Simulation summary

When SiHF2 adsorbed on Si/Ti-terminated C54-TiSi2(131) (axes a < b < c) is calculated with rev-vdW-DF2, the shortest bond from adsorbate Si to surface Si is 2.48 Å, the shortest bond from adsorbate Si to surface Ti is 2.67 Å, the shortest bond from adsorbate H to surface Ti is 1.91 Å, the shortest bond from adsorbate F to surface Ti is 2.15 Å, the longest F-Si bond length within the adsorbate is 1.77 Å and the Si-H bond length within the adsorbate is 1.65 Å.